DFT results

PET-OMAD-S (machine-learned potential) run on monoclinic GaAlSSe2 (#9) finished: K0 = 30 GPa
MACE-MPA-0+D3(BJ) (machine-learned potential) run on ZnAl2Se4 (Fd-3m) finished: K0 = 80 GPa; vs measured: ZnAl2Se4 (defect chalcopyrite, I-4): bulk modulus 43.7 GPa (second-order Birch-Murnaghan fit, high-pressure X-ray diffraction)